r2SCAN run on Sr3U2N6 [C2/m] finished: incompressibility = 106 GPa
r2SCAN run on hexagonal Ti3TaO2 (0001) [P-6m2] finished: surface energy σ = 1.81 J/m^2
r2SCAN run on orthorhombic TaW2Co2NiB3 (121) [Pnma], no spin finished: surface energy σ = 3.49 J/m^2
r2SCAN run on tetragonal Ni12In2AlTe2 [I4mm] finished: weighted surface energy of the Wulff shape = 0.67 J/m^2, relative area of the most exposed facet family in the Wulff construction = 70 %, equilibrium morphology flatness = 4.83, equilibrium crystal shape (ECS) elongation = 1, sphericity of the equilibrium crystal shape = 0.64, 5 nm particle formation energy = -0.055 eV per atom
r²SCAN+U with independent particles and HSE06's gap, at long wavelengths run on triclinic ordered Cs3In0.5Ga0.5Nb4W4O24 [P1], gap: HSE06, wavelength: 589, thickness: 500 finished: independent-particle refractive index in the long-wavelength limit = 2.18, Δn(ω→0) in the IPA = 0.051
r2SCAN run on orthorhombic Sr7Mn6O18(O2) [Amm2] finished: shear elastic modulus = 42 GPa, E = 108 GPa
r²SCAN+U run on tetragonal CoGeTeO6 [P42nm] finished: ρ_calc = 6.31 g/cm3, E_hull (compound itself excluded from the hull) = 10 meV atom⁻¹
HSE06 run on Zn2P2S6 [C2/m] finished: magnetization M = 0.00 μB/atom
SCAN run on hexagonal NbMnSi [P-62m] finished: ρ_calc = 6.85 g/cm3, density of states at the Fermi level = 0.54 per eV per atom
r2SCAN run on orthorhombic PaGe2 [Fddd] finished: ρ_calc = 9.97 g/cm3, E_hull (compound itself excluded from the hull) = 235 meV atom⁻¹, energy of cohesion = 4.96 eV per atom, density of states at the Fermi level = 1.12 per eV per atom
RPBE run on tetragonal AgCuCdInS4 [I-4], slab: large (remark: −0.63 eV on another face) finished: COOH adsorption energy minus HCOO adsorption energy using the RPBE functional = -0.91 eV
r2SCAN run on rhombohedral Rb3ScTeO6 [R-3c] finished: ρ_calc = 4.52 g/cm3, E_hull (compound itself excluded from the hull) = 7 meV atom⁻¹, energy of cohesion = 4.40 eV per atom